DFT results

regular C-C bond with added H and OH near the interface of SiO2 on the polar faces of 4H-SiC (model 4), 1.1 Å inside 4H-SiC from interface 1, SiO2/4H-SiC on the (0001) Si face by r²SCAN (remark: one site in one model; a lower structure may be missing; the passivant doesn't stay bonded at the defect; the defect moves or rebonds away from this site; its depth differs with its charge; not checked against measurements) => binding energy (positive if bound) relative to a free H atom and a free OH radical (charge -1 before and after) 5.37 eV